Calculated properties

According to PBE, Hf2SrBaO6 [No. 225] (constrained to the BaSrTi2O6 lattice) has a mean nearest-neighbor separation of 2.157 Å and a mean distance d_avg of the 6 nearest atoms from the Hf site of 1.992 Å. At the PBE level, Sn5Ge3Si2 [No. 8] ((001) in-plane biaxial strain of +1%, no out-of-plane cell relaxation) shows a mean nearest-neighbor separation of 2.611 Å, a shortest Sn–neighbor distance in the first coordination shell of 2.646 Å and a longest Sn bond length in the first coordination shell of 2.877 Å. At the PBEsol level, GeSi7C7Sn [No. 156] (+1% strain along [0001], no Poisson relaxation) shows a mean nearest-neighbor separation of 1.939 Å, a shortest C–neighbor distance in the first coordination shell of 1.848 Å and a longest C bond length in the first coordination shell of 2.066 Å. According to PBE, an atomically thin sheet of TiS2 (titanium disulfide) (constrained to the HfS2 lattice) has a mean nearest-neighbor separation of 2.484 Å, a thickness d from the bottommost to the topmost atom of 2.642 Å and a mean distance d_avg of the 6 nearest atoms from the Ti site of 2.484 Å. According to PBE, GaSc3N4 [No. 123] (constrained to the Sc3InN4 lattice) has a mean nearest-neighbor separation of 2.250 Å and a mean distance d_avg of the 6 nearest atoms from the Ga site of 2.270 Å. At the PBE level, Zn2EuGe2 [No. 129] (+4.5% [110]/[001] shear strain) shows a mean nearest-neighbor separation of 2.667 Å, a shortest Eu–neighbor distance in the first coordination shell of 3.287 Å and a longest Eu bond length in the first coordination shell of 3.522 Å. At the PBEsol level, a sheet of TlGaSeTe shows a mean nearest-neighbor separation of 2.655 Å, a thickness d from the bottommost to the topmost atom of 5.220 Å, a cell length a of 4.075 Å and a mean distance d_avg of the 4 nearest atoms from the Tl site of 2.683 Å. According to PBEsol, Cr3Si (trichromium silicide) [No. 223] (+6.75% [110]/[001] shear strain) has a mean nearest-neighbor separation of 2.287 Å, a shortest Si–neighbor distance in the first coordination shell of 2.453 Å and a longest Si bond length in the first coordination shell of 2.539 Å. According to r²SCAN, Hg3Se2Te [No. 156] (constrained to the Cd3Se2Te lattice) has a mean nearest-neighbor separation of 2.684 Å and a mean distance d_avg of the 4 nearest atoms from the Hg site of 2.719 Å. According to PBE, hexagonal vanadium diboride ((0001) in-plane biaxial strain of -3%, no out-of-plane cell relaxation) has a mean nearest-neighbor separation of 1.872 Å, a shortest B–neighbor distance in the first coordination shell of 1.678 Å and a longest B bond length in the first coordination shell of 1.678 Å. According to PBE, In6SbBi5 [No. 25] ((001) in-plane biaxial strain of +2%, no out-of-plane cell relaxation) has a mean nearest-neighbor separation of 3.150 Å, a shortest In–neighbor distance in the first coordination shell of 3.093 Å and a longest In bond length in the first coordination shell of 4.000 Å. At the PBEsol level, an atomically thin sheet of TaS2 (tantalum disulfide) (-1.6% in-plane biaxial strain) shows a mean nearest-neighbor separation of 2.446 Å, a thickness d from the bottommost to the topmost atom of 3.147 Å, a shortest Ta–neighbor distance in the first coordination shell of 2.446 Å and a longest Ta bond length in the first coordination shell of 2.446 Å. According to PBEsol, Mg2Na2CSe [No. 25] (constrained to the Na2Mg2CTe lattice) has a mean nearest-neighbor separation of 2.521 Å and a mean distance d_avg of the 3 nearest atoms from the Se site of 2.727 Å. According to PBEsol, TiBe3 [No. 166] (+2.4% strain along [11-20], no Poisson relaxation) has a mean nearest-neighbor separation of 2.260 Å, a shortest Be–neighbor distance in the first coordination shell of 2.137 Å and a longest Be bond length in the first coordination shell of 2.292 Å. According to PBE, an atomically thin sheet of FeSe (iron selenide) (ε = +2% along the shortest lattice translation, zero transverse strain) (remark: doubtful) has a mean nearest-neighbor separation of 2.308 Å, a thickness d from the bottommost to the topmost atom of 2.752 Å, a shortest Se–neighbor distance in the first coordination shell of 2.308 Å and a longest Se bond length in the first coordination shell of 2.319 Å. At the PBE level, NbTaHfN3 [No. 8] (+1.12% [001]/[010] shear strain) shows a mean nearest-neighbor separation of 2.203 Å, a shortest Hf–neighbor distance in the first coordination shell of 2.221 Å and a longest Hf bond length in the first coordination shell of 2.267 Å. At the PBE level, NiPd2Si6 [No. 164] (constrained to the Co2NiSi6 lattice) shows a mean nearest-neighbor separation of 2.290 Å and a mean distance d_avg of the 8 nearest atoms from the Pd site of 2.364 Å. According to PBEsol, a sheet of CoPS4 has a mean nearest-neighbor separation of 2.094 Å, a thickness d from the bottommost to the topmost atom of 3.260 Å, a cell length a of 6.876 Å, a lattice constant b of 10.72 Å and a mean distance d_avg of the 6 nearest atoms from the Co site of 2.264 Å. At the r²SCAN level, Nb2AsP [Cc] (+1.6% biaxial strain in the (001) plane, other dimensions held) shows a mean nearest-neighbor separation of 2.584 Å, a shortest Nb–neighbor distance in the first coordination shell of 2.565 Å and a longest Nb bond length in the first coordination shell of 2.675 Å. According to rVV10, Mo2S2SeTe [No. 156] ((0001) in-plane biaxial strain of +1%, no out-of-plane cell relaxation) has a mean nearest-neighbor separation of 2.529 Å, a shortest Se–neighbor distance in the first coordination shell of 2.582 Å and a longest Se bond length in the first coordination shell of 2.582 Å. At the PBEsol level, ZnHgSeTe [No. 156] (constrained to the CdZnSeTe lattice) shows a mean nearest-neighbor separation of 2.584 Å and a mean distance d_avg of the 4 nearest atoms from the Hg site of 2.721 Å. According to PBEsol, B3Sb2As [No. 44] ((001) in-plane biaxial strain of +1.5%, no out-of-plane cell relaxation) has a mean nearest-neighbor separation of 2.157 Å, a shortest B–neighbor distance in the first coordination shell of 2.087 Å and a longest B bond length in the first coordination shell of 2.291 Å. According to PBE, ZrN (zirconium nitride) [No. 194] (constrained to the NbN lattice) has a mean nearest-neighbor separation of 2.213 Å and a mean distance d_avg of the 6 nearest atoms from the Zr site of 2.213 Å. At the PBEsol level, Ga4VNbSc2Sb4 [No. 21] (constrained to the Sc2NbVAl4Sb4 lattice) shows a mean nearest-neighbor separation of 2.772 Å and a d_avg (Ga site to first-shell neighbours) of 3.081 Å.